## CdSnSCl2 [#63]
r2SCAN+rVV10 results
B0: 30 GPa

## MgAu2F8 [#14]
r²SCAN results
B0: 24 GPa

## Ba(OCN)I [Pnma]
r²SCAN results
B0: 30 GPa

## MgNiRhZn [#216]
r²SCAN results
B0: 147 GPa

## Sr4PdPt3 [Pmm2]
r²SCAN results
B0: 52 GPa

## C14H14O2 [#2]
r2SCAN+rVV10 results
B0: 12 GPa

## La3Au4Zn7 [#12]
r²SCAN results
B0: 87 GPa

## BaCrTeO6 [#5]
r²SCAN results
B0: 99 GPa